Computed values

| Crystal | Space group | System | lab value | Method | Remark | Result |
|---|---|---|---|---|---|---|
| K4Hg2PoSe | I41/amd | - | - | r²SCAN+rVV10 | - | bulk modulus 20 GPa |
| Ga8Ge | Fmmm | - | - | r²SCAN+rVV10 | - | theoretical band gap 0.00 eV |
| CeCo2P2 | P4/nmm | - | - | r²SCAN | - | density 7.48 g/cm³; energy above competing phases -43 meV/atom; cohesive energy 5.07 eV/atom; states at Fermi level 0.39 per eV per atom |
| Ba2HfO4 | I4/mmm | - | - | r²SCAN | - | volume 16.7 Å³/atom |
| Ge5Te2S8 | I-4 | - | - | DD-r²SCANH with spin-orbit coupling | - | theoretical band gap 2.92 eV |
| MnCo3B2 | Fmm2 | - | - | r²SCAN | - | theoretical band gap 0.00 eV |
| Y3SiN4F | I4/mcm | (112) surface | - | r²SCAN | - | surface energy 1.42 J/m2 |
| CsFe6Co14Ga10 | P-4m2 | - | - | r²SCAN | - | volume 13.8 Å³/atom |
| Ta2IrPtGaGe | R3m | - | - | r²SCAN | - | electronic permittivity by r2SCAN 17.40 |
| InGaAs2 | Pna21 | - | - | r²SCAN | - | density 5.45 g/cm³; energy above competing phases 17 meV/atom; cohesive energy 3.15 eV/atom |
| C4HB3N3 | R-3m | - | - | r²SCAN+rVV10 | - | volume 7.5 Å³/atom |
| Ba3Al2As4 | C2/c | - | Ba3Al2As4 (orthorhombic): density 4.909 g/cm³ (200 K, from X-ray cell) | r²SCAN+rVV10 | - | density 4.75 g/cm³; energy above competing phases 10 meV/atom; cohesive energy 4.11 eV/atom |
| BaLa3Sb2 | P4/nmm | - | - | r²SCAN+rVV10 | - | formation energy -1.07 eV/atom |
| Cu5Sn6Sb2 | R-3m | - | - | r²SCAN+rVV10 | - | density 7.82 g/cm³; cohesive energy 3.58 eV/atom; states at Fermi level 0.379 per eV per atom |
| benitoite (BaTiSi3O9) | - | - | - | HSE06 | - | theoretical band gap 5.04 eV |
| RbBa4O4 | I4/m | - | - | r²SCAN | the magnetic order is undecided | largest atomic moment 0.05 μB; magnetisation 0.05 T; size of the spin polarisation at Fermi level 36 % |